Calculated properties

At the RPBE//rev-vdW-DF2 level, Al(CH<sub>3</sub>)<sub>3</sub> on Al-terminated Al<sub>3</sub>Ti(110) with a preadsorbed CH<sub>3</sub>CH(CH<sub>3</sub>)O density of 3.6 × 10¹⁴ cm⁻² (simulation cell of 1.4 nm² in the surface plane) (remark: a rough estimate, and no saddle) shows an adlayer penetration energy, referenced to the gas-phase molecule of 2.33 eV.
According to optB88-vdW//rev-vdW-DF2, MoCl<sub>4</sub> on Si-terminated Mo<sub>3</sub>Si(110) with a preadsorbed CH<sub>3</sub> density of 7.4 × 10¹⁴ cm⁻² (simulation cell of 1.35 nm² in the surface plane) (remark: the layer has a lower arrangement that the search missed; a rough estimate, and no saddle; the path's top lies elsewhere) has an adlayer penetration energy, referenced to the gas-phase molecule of 0.50 eV.
At the rev-vdW-DF2 level, Zn(C<sub>2</sub>H<sub>5</sub>)<sub>2</sub>(ads) on Ir(111) with an initial acetylacetonate coverage of 3.1 per nm² (1.61 nm² cell, acac: acetylacetonate) (remark: the layer has a lower arrangement that the search missed; the search may have missed a lower arrangement of the layer; a rough estimate, and no saddle) shows an adlayer penetration energy, referenced to the gas-phase molecule of 0.43 eV.
According to RPBE//rev-vdW-DF2, Mo((CH3)3CN)2(N(CH3)2)2 adsorbed on Mo(110) precovered with 2.3 (CH3)3CN per nm² (simulation cell of 1.75 nm² in the surface plane) (remark: a rough estimate, and no saddle; the path's top lies elsewhere) has an adlayer penetration energy, referenced to the gas-phase molecule of 5.86 eV.
At the rev-vdW-DF2 level, TaF<sub>5</sub> on Al-terminated Al<sub>3</sub>Ta(110) with a preadsorbed C<sub>2</sub>H<sub>5</sub> density of 5.0 × 10¹⁴ cm⁻² (simulation cell of 1.4 nm² in the surface plane) (remark: a rough estimate, and no saddle; the path's top lies elsewhere) shows an adlayer penetration energy, referenced to the gas-phase molecule of 0.74 eV.
At the optB88-vdW//rev-vdW-DF2 level, MoOCl4 adsorbed on Si-terminated tetragonal MoSi2(112) precovered with 5.6 I per nm² (1.24 nm² cell) (remark: the search may have missed a lower arrangement of the layer; a rough estimate, and no saddle; the path's top lies elsewhere) shows an adlayer penetration energy, referenced to the gas-phase molecule of 0.42 eV.